Calculated properties

Calculations on Cs2AgNbSe4 (Fddd) with r²SCAN+rVV10 yield a ΔH_f of -0.95 eV per atom.
With HSE06+D3, we obtain for Mg2In2Te2Se3 (C2) a ΔH_f of -0.83 eV per atom.
Calculations on K2Mn3V8O17 (P1) with r²SCAN+U yield a ΔH_f of -2.37 eV per atom.
Calculations on BiBS3 (P63) with r²SCAN+rVV10 yield a ΔH_f of -0.39 eV per atom.